At the hybrid DFT (HSE06) level, monoclinic calcium metaborate (CaB₂O₄) in #14 shows a formation energy per atom of -2.8 eV atom⁻¹. Experimentally, CaB2O4 (orthorhombic, Pbcn) has a formation enthalpy of -2031 kJ/mol.